CoCu in P63/mmc
functional: MEAM (force field)
remark: without LO-TO splitting
highest optical phonon frequency at Γ: 231 1/cm

germanium nitride (Ge3N4) in I-43d, neutral vacant N site (Va_N), 28 atoms/cell
functional: rev-vdW-DF2
calculated largest energy gap near the Fermi level: 1.027 eV
calculated highest occupied to lowest unoccupied eigenvalue gap: 0.000 eV

Mg3SSeTe in Imm2, As on the S site (As_S), 1 out of 5
functional: MACE-MPA-0 (machine-learned potential)
substitution energy: 2.1 eV

CN3NbTi3 in R3m, neutral vacant Ti site (Va_Ti) (site 3 of 3), 32 atoms per supercell, pure elements as reference
functional: DFT-PBEsol
defect formation energy: 4.2 eV